Simulation summary

DFT-r2SCAN predicts that H interstitial in low-density amorphous InGaZnO4 (4.75 g/cm³) (mean across samples) (remark: a learned potential made the glass; the activation energy is too high, to judge by measurements) has a percolation threshold energy for long-range hopping above the most stable site, charge state +1 of 1.54 eV.